Calculated properties

| Compound | Case | Functional | Remark | Preferred charge state in the p-type limit (Fermi level at the Si0.75Ge0.25 VBM) [e] | Most stable defect charge when the Fermi energy is at the bottom of the Si0.75Ge0.25 conduction band [e] |
|---|---|---|---|---|---|
| a Si dangling bond (backed by two Si and one O) near the interface of SiO2 on Si0.75Ge0.25(001) strained to Si | 0.8 Å into the Si0.75Ge0.25 from interface 2 | HISS | one site in one model; shallow levels aren't counted | 1 | 0.00 |